## chalcopyrite lithium indium ditelluride
r²SCAN+rVV10 results
calculated energy band gap: 1.93 eV
experimental value: band gap = 1.46 eV (chalcopyrite)

## Zr3Mn2Ni4 (1-11) [P-1, #2]
r²SCAN results
E_surf: 1.95 J m-2